First-principles data

Formula & System & Theory & Remark & Result \\
\hline
bare TiN (100) substrate & C atom (bonded to H, O and 2 C) of intact adsorbed iPrOH, θ = 0.86 nm⁻² & RPBE ΔSCF on r2SCAN+rVV10 geometries & its lab check passed, but had no case like this; the hole is probably overscreened in this small cell & C 1s core-level binding energy (CLBE, Fermi-level reference, aligned to one measured peak) 287.93 eV \\
Ru(0001) (clean surface) & C atom (in C4O4W; bonded to O and W, and to 2 Ru of the surface; one of 2 alike) of the adsorbed product of the step W(CO)5* → W(CO)4* + CO* (earlier: W(CO)6 dissociates at its bond to CO), θ = 0.99 nm⁻² & r2SCAN ΔSCF on r2SCAN+rVV10 geometries & its lab check passed, but had no case like this; the product may have lower forms & C 1s core-level binding energy (CLBE, Fermi-level reference, aligned to one measured peak) 285.00 eV \\
AlN(0001) with three NH$_{2}$ and one NH$_{3}$ per four outermost Al atoms, one on each & C atom (in C5HF6O2, which has no bond to the surface; bonded to H and 2 C) of reacted hexafluoroacetylacetone (enol) (split into C5HF6O2 (with no bond to the surface) and H (on N)), θ = 1.00 nm⁻² & PBEsol ΔSCF on r2SCAN+rVV10 geometries & its lab check passed, but had no case like this; the slab has an unscreened polarization field; the slab's own field lowers the top's lines by roughly 0.55 eV against the substrate's; other products may be lower & C 1s core ionization energy (relative to the vacuum level of the surface with no adsorbate, calibrated using one experimental peak) 288.20 eV \\
a-SiO$_{2}$ (4.1 OH/nm²) & C atom (in a molecule with no bond to the surface; bonded to H, O and C) of intact adsorbed butanal, θ = 0.69 nm⁻² & HSE06 ΔSCF on r2SCAN+rVV10 geometries & its lab check passed, but had no case like this; one small patch, and a learned potential made the glass; the surface is metastable, as it has a lower form; at best metastable, as a reacted form is lower; less sure, as electrons probably drifted into a level that the hole pulls down & C 1s core ionization energy (relative to the vacuum level of the surface with no adsorbate, calibrated using one experimental peak) 294.07 eV \\
a-HfO$_{2}$ (6.7 OH/nm²) & C atom (bonded to 3 H and C; one of 3 alike) of intact adsorbed GaEt3, θ = 0.84 nm⁻² & r2SCAN ΔSCF on r2SCAN+rVV10 geometries & its lab check passed, but had no case like this; one small patch, and a learned potential made the glass & C 1s core ionization energy (relative to the vacuum level of the surface with no adsorbate, calibrated using one experimental peak) 288.81 eV \\
Ir(111)-(2×2) with 0.25 ML of O in fcc sites & C atom (bonded to 3 H and C) of intact adsorbed EtOH, θ = 0.98 nm⁻² & r2SCAN ΔSCF on r2SCAN+rVV10 geometries & - & C 1s core-level binding energy (CLBE, Fermi-level reference, aligned to one measured peak) 284.37 eV \\
clean Si(100)-p(2×2) with buckled dimers & C atom (bonded to 2 H, N and C) of intact adsorbed HNEtMe, θ = 0.85 nm⁻² & r2SCAN ΔSCF on r2SCAN+rVV10 geometries & - & C 1s core ionization energy (relative to the vacuum level of the surface with no adsorbate, calibrated using one experimental peak) 291.49 eV \\
gaseous bis(ethylcyclopentadienyl)ruthenium (Ru(EtCp)2) & C atom (bonded to 3 H and C; one of 2 alike), isolated molecule & PBEsol ΔSCF on r2SCAN+rVV10 geometries & its lab check passed, but lacked some of these elements & C 1s binding energy (referenced to the vacuum level, calibrated to one measured line) 290.27 eV; C 1s core-level shift with respect to C bound to 4 H atoms in gaseous CH$_{4}$ -0.57 eV \\
surface-hydroxylated m-ZrO$_{2}$($\bar{1}$11) (4.5 OH_br/nm²) & C atom (in C7H12HfNO; bonded to 3 H and N; one of 2 alike) of the adsorbed product of the step O-Hf(C5H5)(NMe2)2* + H2O → O-Hf(C5H5)(NMe2)(OH)* + HNMe2 (earlier: HfCp(NMe2)3 binds at O-H and loses NMe2 as HNMe2), θ = 0.75 nm⁻² & r2SCAN ΔSCF on r2SCAN+rVV10 geometries & its lab check passed, but had no case like this; the product may have lower forms & C 1s core ionization energy (relative to the vacuum level of the surface with no adsorbate, calibrated using one experimental peak) 290.21 eV \\
bare RuAl(110) & C atom (bonded to 3 C and Ru) of intact adsorbed Ru(EtCp)2, coverage 1.00 per nm² & r2SCAN ΔSCF on r2SCAN+rVV10 geometries & its lab check passed, but had no case like this; partly dissociated, with a bond stretched by over 18%; at best metastable, as a reacted form is lower & C 1s core-level binding energy (CLBE, Fermi-level reference, aligned to one measured peak) 284.65 eV \\
Mo(110)-(2×1)-O (θ = 1/2, 3-fold hollow sites) & C atom (in C2H6Ga; bonded to 3 H and Ga; one of 2 alike) of reacted GaMe3 (split into C2H6Ga (on O) and CH3 (on Mo)), θ = 0.89 nm⁻² & r2SCAN ΔSCF on r2SCAN+rVV10 geometries & its lab check passed, but had no case like this; other products may be lower & C 1s core-level binding energy (CLBE, Fermi-level reference, aligned to one measured peak) 283.91 eV \\
amorphous InGaZnO4 with 6.9 OH per nm² & C atom (bonded to H and 2 C, and to In of the surface) of intact adsorbed MgCp2, coverage 0.86 per nm² & r2SCAN ΔSCF on r2SCAN+rVV10 geometries & its lab check passed, but had no case like this; one small patch, and a learned potential made the glass; the surface is metastable, as it has a lower form; partly dissociated, with a bond stretched by over 18%; a bond of the surface opens & C 1s core ionization energy (relative to the vacuum level of the surface with no adsorbate, calibrated using one experimental peak) 289.00 eV \\